Computed values

According to rev-vdW-DF2, the band of the rock of CH3 bonded to C (the 2nd highest in wavenumber of 3 such; 3 modes per cell) at the reacting site before the step O-H* + O-Hf(NEtMe)3* → (O)2Hf(NEtMe)2* + HNEtMe (earlier: Hf(NEtMe)4 binds at O-H and loses NEtMe as HNEtMe) on a-SiO2 terminated by OH at an areal density of 4.1 nm⁻² (1.5 nm² supercell) (remark: such values missed their lab check in r2SCAN+rVV10; one small patch, and a learned potential made the glass) has an intensity-weighted centroid of the harmonic frequencies of 869 cm-1.

At the DFT (r2SCAN) level, a carbon–platinum defect pair (C_Si–Pt_Si) in silicon (Si) (charge 0, C3v symmetry, local vibrational mode: the 2nd highest of 2) (remark: less sure, as it changed much in a smaller cell) shows a mode frequency (harmonic) of 538 cm-1.

According to PBEsol at r²SCAN's lattice, a germanium–silicon defect pair (Ge_Si–Si_N) in beta-silicon nitride (charge +3, Cs symmetry, local vibrational mode: the highest of 4, mainly a stretch of N-Si) (remark: may lie within the host's longitudinal optical band) has a mode frequency (harmonic) of 1125 cm-1.

At the rev-vdW-DF2 level, the band of the C-C stretch of CH bonded to two C (the 2nd highest in wavenumber of 3 such; one mode per cell) at the reacting site after the step OH* + aniline → NHPh* + H2O on hydroxylated (-111)-oriented monoclinic HfO2 surface with 2.3 × 10¹⁴ terminal and 2.3 × 10¹⁴ bridging OH per cm² (1.3 nm² supercell) (remark: such values missed their lab check in r2SCAN+rVV10; the product may have lower forms) shows a harmonic normal-mode frequency of 1337 cm-1.

According to DFT-PBEsol, the band of the O-H stretch of hydrogen-bonded OH bonded to two Al (the higher in wavenumber of 2 such; one mode per cell) at the reacting site after the step O-H* + Hf(OMe)4 → O-Hf(OMe)3* + MeOH on hydroxylated α-Al2O3(0001), with 15.3 bridging OH per nm² (1.4 nm² cell) (remark: such values missed their lab check in r2SCAN+rVV10; the product may have lower forms) has a harmonic normal-mode frequency of 3203 cm-1.

According to RPBE at r²SCAN's lattice, a phosphorus–hydrogen defect pair (P_C–H_i) in 4H-silicon carbide (4H polytype, charge 0, Cs symmetry, local vibrational mode: the 3rd highest of 3) has a mode frequency (harmonic) of 1293 cm-1.

At the DFT-PBEsol level, the band of the C-H stretch of CH2 bonded to C and N (the highest in wavenumber of 3 such; one mode per cell) at the reacting site after the step N-H* + Hf(NEtMe)4 → N-Hf(NEtMe)3* + HNEtMe on AlN(10-10) with NH2 and H coadsorbed one per site on all first-layer Al and N atoms respectively (0.9 nm² supercell) (remark: the product may have lower forms) shows a harmonic normal-mode frequency of 2939 cm-1.